IrTiCaO6 [P-31c] by r2SCAN meta-GGA => average Ca Bader charge 1.67 e, average Ti Bader charge 2.34 e, average Ir Bader charge 2.30 e, average O Bader charge -1.05 e